First-principles data

According to r²SCAN, the (20-1) surface of Li2Ta3N5 (C2/m) has a WF of 3.23 eV.